DFT results

NH-covered Si-terminated CoSi<sub>2</sub>(111), 1.12 nm² cell
functional: r2SCAN+rVV10//rev-vdW-DF2
remark: not checked against measurements
mean formation energy per adsorbate at 0.9 per nm², against NH<sub>3</sub>(g) and H<sub>2</sub>(g): 0.42 eV

δ-Ni<sub>2</sub>Si(100) (axes b < a < c), Ni-terminated, with an atomic F adlayer, 1.05 nm² cell
functional: rev-vdW-DF2
remark: not checked against measurements; the surface itself rearranges; at best metastable in rev-vdW-DF2; may be far too high, as forms that rebuild the surface were set aside
adlayer formation energy per adsorbate at 13.4/nm², with gas-phase F<sub>2</sub> as the reference state: -3.18 eV

C adlayer on the mixed N/Ti-terminated TiN(100) surface, 1.07 nm² cell
functional: optB88-vdW//rev-vdW-DF2
remark: not checked against measurements; the surface itself rearranges
mean formation energy per adsorbate at 5.6 per nm², against CH<sub>4</sub>(g) and H<sub>2</sub>(g): 3.29 eV
mean formation energy per adsorbate at 9.3 per nm², against CH<sub>4</sub>(g) and H<sub>2</sub>(g): 3.44 eV
mean formation energy per adsorbate at 11.2 per nm², against CH<sub>4</sub>(g) and H<sub>2</sub>(g): 3.53 eV

SiH adlayer on Si-terminated RhSi(011), MnP structure type, axes chosen so that b < a < c, 1.58 nm² cell
functional: rev-vdW-DF2
remark: not checked against measurements
mean formation energy per adsorbate at 13.3 per nm², against SiH<sub>4</sub>(g) and H<sub>2</sub>(g): -0.35 eV

NH-covered Al-terminated Al<sub>3</sub>Ti(110), 1.4 nm² cell
functional: r2SCAN+rVV10//rev-vdW-DF2
remark: not checked against measurements
mean formation energy per adsorbate at 0.7 per nm², against NH<sub>3</sub>(g) and H<sub>2</sub>(g): -1.08 eV
mean formation energy per adsorbate at 2.1 per nm², against NH<sub>3</sub>(g) and H<sub>2</sub>(g): -1.13 eV
mean formation energy per adsorbate at 4.3 per nm², against NH<sub>3</sub>(g) and H<sub>2</sub>(g): -1.03 eV
mean formation energy per adsorbate at 12.9 per nm², against NH<sub>3</sub>(g) and H<sub>2</sub>(g): -0.87 eV

an adlayer of atomic Cl on Hf/N-terminated HfN(100), 1.03 nm² cell
functional: optB88-vdW//rev-vdW-DF2
remark: not checked against measurements; the surface itself rearranges; at best metastable in rev-vdW-DF2; a forced packing, past saturation; the program warned about an electronic state
adlayer formation energy per adsorbate at 12.7/nm², with gas-phase Cl<sub>2</sub> as the reference state: -2.12 eV

layer of atomic carbon adsorbed on silicon-terminated TiSi(210) (cell axes ordered b < c < a), 0.97 nm² cell
functional: optB88-vdW//rev-vdW-DF2
remark: not checked against measurements; the surface itself rearranges; at best metastable in rev-vdW-DF2
mean formation energy per adsorbate at 10.3 per nm², against CH<sub>4</sub>(g) and H<sub>2</sub>(g): 2.13 eV

Rh(211) slab with a SiCl adsorbate layer, 1.07 nm² cell
functional: RPBE//rev-vdW-DF2
remark: the surface itself rearranges; at best metastable in rev-vdW-DF2
average formation energy per adsorbate at a coverage of 10.3 nm⁻², relative to gas-phase SiH<sub>4</sub>, HCl and H<sub>2</sub>: -1.79 eV

adlayer of EtCp on Ni/Si-terminated NiSi(010) (axes b < a < c), 1.73 nm² cell
functional: r2SCAN+rVV10//rev-vdW-DF2
remark: not checked against measurements
mean formation energy per adsorbate at 0.6 per nm², against CH<sub>4</sub>(g) and H<sub>2</sub>(g): 5.76 eV
mean formation energy per adsorbate at 1.2 per nm², against CH<sub>4</sub>(g) and H<sub>2</sub>(g): 5.94 eV
mean formation energy per adsorbate at 1.7 per nm², against CH<sub>4</sub>(g) and H<sub>2</sub>(g): 6.04 eV
mean formation energy per adsorbate at 2.3 per nm², against CH<sub>4</sub>(g) and H<sub>2</sub>(g): 6.20 eV
mean formation energy per adsorbate at 2.9 per nm², against CH<sub>4</sub>(g) and H<sub>2</sub>(g): 6.47 eV
mean formation energy per adsorbate at 3.5 per nm², against CH<sub>4</sub>(g) and H<sub>2</sub>(g): 6.64 eV

atomic C overlayer on the Al-terminated γ-TiAl(110) surface, 1.37 nm² cell
functional: r2SCAN+rVV10//rev-vdW-DF2
remark: not checked against measurements; a forced packing, past saturation; the slab's lower magnetic state isn't used
mean formation energy per adsorbate at 12.4 per nm², against CH<sub>4</sub>(g) and H<sub>2</sub>(g): 2.18 eV

(CH<sub>3</sub>)<sub>3</sub>CN adlayer on the Si-terminated (10-11) surface of hexagonal MoSi<sub>2</sub>, 1.78 nm² cell
functional: optB88-vdW//rev-vdW-DF2
remark: not checked against measurements; the surface itself rearranges
average formation energy per adsorbate at a coverage of 5.6 nm⁻², relative to gas-phase CH<sub>4</sub>, NH<sub>3</sub> and H<sub>2</sub>: 3.68 eV

Cp/Ru(10-11), 1.59 nm² cell
functional: r2SCAN+rVV10//rev-vdW-DF2
remark: not checked against measurements
mean formation energy per adsorbate at 0.6 per nm², against CH<sub>4</sub>(g) and H<sub>2</sub>(g): 3.66 eV
mean formation energy per adsorbate at 1.3 per nm², against CH<sub>4</sub>(g) and H<sub>2</sub>(g): 3.75 eV
mean formation energy per adsorbate at 1.9 per nm², against CH<sub>4</sub>(g) and H<sub>2</sub>(g): 3.88 eV
mean formation energy per adsorbate at 2.5 per nm², against CH<sub>4</sub>(g) and H<sub>2</sub>(g): 3.96 eV
mean formation energy per adsorbate at 3.2 per nm², against CH<sub>4</sub>(g) and H<sub>2</sub>(g): 4.20 eV
mean formation energy per adsorbate at 3.8 per nm², against CH<sub>4</sub>(g) and H<sub>2</sub>(g): 4.43 eV

atomic fluorine overlayer on the silicon-terminated (021) face of C49-TiSi<sub>2</sub> (unit cell with a < c < b), 1.36 nm² cell
functional: rev-vdW-DF2
remark: not checked against measurements
adlayer formation energy per adsorbate at 0.7/nm², with gas-phase F<sub>2</sub> as the reference state: -4.04 eV
adlayer formation energy per adsorbate at 2.2/nm², with gas-phase F<sub>2</sub> as the reference state: -4.02 eV
adlayer formation energy per adsorbate at 3.7/nm², with gas-phase F<sub>2</sub> as the reference state: -4.00 eV

Cp/Mo(321), 1.11 nm² cell
functional: RPBE//rev-vdW-DF2
remark: not checked against measurements
mean formation energy per adsorbate at 0.9 per nm², against CH<sub>4</sub>(g) and H<sub>2</sub>(g): 4.66 eV
mean formation energy per adsorbate at 1.8 per nm², against CH<sub>4</sub>(g) and H<sub>2</sub>(g): 4.75 eV
mean formation energy per adsorbate at 2.7 per nm², against CH<sub>4</sub>(g) and H<sub>2</sub>(g): 5.01 eV
mean formation energy per adsorbate at 3.6 per nm², against CH<sub>4</sub>(g) and H<sub>2</sub>(g): 5.77 eV

an adlayer of CN on Al/Rh-terminated RhAl(110), 1.01 nm² cell
functional: rev-vdW-DF2
remark: not checked against measurements
average formation energy per adsorbate at a coverage of 1.0 nm⁻², relative to gas-phase CH<sub>4</sub>, NH<sub>3</sub> and H<sub>2</sub>: 2.22 eV
average formation energy per adsorbate at a coverage of 3.0 nm⁻², relative to gas-phase CH<sub>4</sub>, NH<sub>3</sub> and H<sub>2</sub>: 2.19 eV
average formation energy per adsorbate at a coverage of 4.0 nm⁻², relative to gas-phase CH<sub>4</sub>, NH<sub>3</sub> and H<sub>2</sub>: 2.20 eV
average formation energy per adsorbate at a coverage of 5.9 nm⁻², relative to gas-phase CH<sub>4</sub>, NH<sub>3</sub> and H<sub>2</sub>: 2.35 eV
average formation energy per adsorbate at a coverage of 7.9 nm⁻², relative to gas-phase CH<sub>4</sub>, NH<sub>3</sub> and H<sub>2</sub>: 2.55 eV
average formation energy per adsorbate at a coverage of 15.8 nm⁻², relative to gas-phase CH<sub>4</sub>, NH<sub>3</sub> and H<sub>2</sub>: 4.09 eV

adlayer of Me-amd on Al-terminated θ-CuAl2(001), 1.83 nm² cell, Me-amd: N,N'-dimethylacetamidinate
functional: r2SCAN+rVV10//rev-vdW-DF2
remark: not checked against measurements
average formation energy per adsorbate at a coverage of 0.5 nm⁻², relative to gas-phase CH<sub>4</sub>, NH<sub>3</sub> and H<sub>2</sub>: 2.89 eV
average formation energy per adsorbate at a coverage of 1.1 nm⁻², relative to gas-phase CH<sub>4</sub>, NH<sub>3</sub> and H<sub>2</sub>: 2.90 eV
average formation energy per adsorbate at a coverage of 1.6 nm⁻², relative to gas-phase CH<sub>4</sub>, NH<sub>3</sub> and H<sub>2</sub>: 2.95 eV
average formation energy per adsorbate at a coverage of 2.2 nm⁻², relative to gas-phase CH<sub>4</sub>, NH<sub>3</sub> and H<sub>2</sub>: 3.04 eV
average formation energy per adsorbate at a coverage of 2.7 nm⁻², relative to gas-phase CH<sub>4</sub>, NH<sub>3</sub> and H<sub>2</sub>: 3.11 eV
average formation energy per adsorbate at a coverage of 3.3 nm⁻², relative to gas-phase CH<sub>4</sub>, NH<sub>3</sub> and H<sub>2</sub>: 3.30 eV